compound & symmetry & case & functional & remark & result \\
\hline
Br-doped ZnSe (F-43m, 6.25% of Se sites substituted, 1.4×10²¹ cm⁻³) & - & neutral dopants in a periodic supercell, undoped r2SCAN lattice parameters, without SOC & r²SCAN & the same calculation in HSE06 missed its lab check & theoretical doping-induced change in the separation of the host-like conduction and valence band edges -0.001 eV \\
polar orthorhombic (Pca21) ZrO2 & - & clamped to the polar phase's (011) plane at +2% biaxial strain, in its own lowest orientation & r²SCAN+rVV10 & not checked against measurements & ΔE relative to the polar Pca2_1 film 0.0 meV per formula unit \\
substrate-free HfO2 film 8 cation layers thick, cut parallel to the (101) plane of the non-polar Pbcn crystal & - & indexed in a 4.9 × 5.7 × 5.2 Å basis, double-sided H2O adsorption, 2 per side per 41 Å² cell & LDA on r²SCAN+rVV10 geometries & the same calculation in r2SCAN+rVV10 missed its lab check & surface formation energy (mean of both faces, relative to the crystal and free H2O at 0 K) 0.2 J/m^2 \\
amorphous In-Ga oxide (In:Ga = 1:2) & - & O atom (neighbours Ga at 1.84 Å (which has 3 O), Ga at 1.85 Å (4 O), In at 2.21 Å (6 O); 2.74 Å from the defect) at an O vacancy (charge +1; the missing O was bonded to 1 In and 2 Ga; nearest metals Ga at 1.6 Å, In at 1.8 Å, Ga at 2.6 Å, Ga at 3.3 Å and In at 3.4 Å) & HSE06 on r²SCAN geometries & not checked against measurements; a learned potential made the glass; this form is never the stable one in HSE06 & ¹⁷O Fermi contact term -33.9 MHz; ¹⁷O hyperfine principal value (smallest in magnitude) -22.4 MHz; ¹⁷O hyperfine principal value (intermediate in magnitude) -22.9 MHz; principal ¹⁷O HFCC (largest in magnitude) -56.5 MHz \\
GaAlSb2 & P-4m2 & W atom occupying a Ga lattice site, ordered alloy & DD-RSH-CAM & - & ZPL position for hole capture by a center of charge 0 0.59 eV; lattice relaxation energy for hole capture by the 0 charge state 0.15 eV; average vibrational quantum for hole capture by a center of charge 0 21 meV; Huang–Rhys factor S (lower bound, hole capture, q = 0) 7.1; classical hole capture barrier (q = 0) 0.34 eV; PL peak position for radiative hole capture by the 0 charge state 0.44 eV \\
bare β-Si3N4(0001) & - & surface Si atom (bonded to 3 N and H; 0.3 Å below the adsorbate-free surface's top heavy atom) beside intact adsorbed Si2H6, coverage 0.67 per nm² & HSE06 ΔSCF on r²SCAN+rVV10 geometries & its lab check passed, but had no case like this; the surface is metastable, as it has a lower form; at best metastable, as a reacted form is lower & Si 2p3/2 core-level binding energy (CLBE, from the surface's pre-adsorption vacuum level, aligned to one measured peak) 107.03 eV; Si 2p3/2 binding energy shift relative to the substrate peak 0.22 eV \\
a (110) superlattice of perovskite BaTiO3 and BaSnO3 & - & 2 and 2 cation planes in turn, stress-free & DFT-LDA & not checked against measurements & energy with respect to 0.5 BaTiO3 + 0.5 BaSnO3 in their perovskite phases 2.0 meV per formula unit \\
ScCp3 adsorbed on Al/Sc-terminated Al3Sc(111) precovered with 15.3 Al per nm² & - & 2.03 nm² cell & rev-vdW-DF2 & the surface itself rearranges & net QTAIM charge on the adsorbate -0.13 e; adsorption-induced work function shift Δφ -0.98 eV; top harmonic vibrational frequency of the adsorbed species 3167 cm⁻¹ \\
N_O point defect close to the interface of amorphous Al2O3 on amorphous InGaZnO4 & - & 2.5 Å deep in a-InGaZnO4, measured from interface 1 & r²SCAN & one site in one model; a metastable level in HSE06; the glass itself may hold the carrier; the same calculation in HSE06 missed its lab check & thermodynamic transition level ε(0/-1) relative to the valence band maximum of amorphous InGaZnO4 0.66 eV \\
gas-phase ligand exchange W((CH3)3CN)2(N(CH3)2)2 + BH3 → WH((CH3)3CN)2(N(CH3)2) + BH2N(CH3)2 & - & - & PW6B95-D3(BJ)//ωB97X-D3(BJ) & not checked against measurements & enthalpy of the singlet transition state for step 2 of 2 relative to the separated reactants at 298 K -101.3 kJ/mol \\
ZrN & Fm-3m & uniaxial tension along [111] superimposed on a constant hydrostatic pressure of 4 GPa, other stress components relaxed, stress and strain relative to the hydrostatic state & r²SCAN & - & lateral strain normal to both the tensile axis and [1-10] at 15% elongation -3.4 %; lateral strain normal to both the tensile axis and [1-10] at 17.5% elongation -3.7 %; lateral strain normal to both the tensile axis and [1-10] at 20% elongation -3.9 % \\
gaseous Ge(NMe2)4 & - & name: tetrakis(dimethylamino)germane & binary-encounter-Bethe (BEB) theory on G0W0 levels//ωB97X-D3(BJ) & not checked against measurements & electron-impact ionization rate constant (Maxwellian EEDF, Te = 2 eV) 1.4e-15 m³/s; electron-impact ionization rate constant (Maxwellian EEDF, Te = 3 eV) 9.4e-15 m³/s; electron-impact ionization rate constant (Maxwellian EEDF, Te = 5 eV) 5.5e-14 m³/s; electron-impact ionization rate constant (Maxwellian EEDF, Te = 10 eV) 2.7e-13 m³/s \\